Crystal  Space group  Case  Method  Remark  Result
Al2Ti  Fm-3m, #225  (111) surface plane, t_film = 7.1 Å  vdW-DF-cx  doubtful: the cells may differ in a second way, such as a distortion that only some of them made, so their differences needn't come from the stated change  density of states within about 0.2 eV of the Fermi level 0.971 states/eV per atom
Ag  -  (111) surface plane, t_film = 9.4 Å  WC  -  density of states within about 0.2 eV of the Fermi level 0.293 states/eV per atom
PbTl  -  (11-20) surface slab, approximately 10 Å thick, {110} in cubic notation, with indium replacing the outermost lead  DFT (PBE)  -  density of states within about 0.2 eV of the Fermi level 0.523 states/eV per atom
BeZrB  P-6m2  (11-20) surface, 5.1 Å film  DFT (PBEsol)  -  density of states within about 0.2 eV of the Fermi level 0.514 states/eV per atom
LaRu2P2  I4/mmm  (101) surface, 11.4 Å film  DFT (PBEsol)  -  density of states within about 0.2 eV of the Fermi level 0.696 states/eV per atom
CsCl-type RuSc  -  (110) surface plane, t_film = 13.6 Å  r2SCAN meta-GGA  -  density of states within about 0.2 eV of the Fermi level 0.782 states/eV per atom
CoFe  -  (110) film, about 10 Å thick  DFT (PBEsol)  -  density of states within about 0.2 eV of the Fermi level 0.662 states/eV per atom; spin polarisation near the Fermi level -52.13 %; largest spin moment on one atom 2.851 μB
LaNi2Ge2  I4/mmm  (100) surface, 8.3 Å film  DFT (PBEsol)  -  density of states within about 0.2 eV of the Fermi level 0.649 states/eV per atom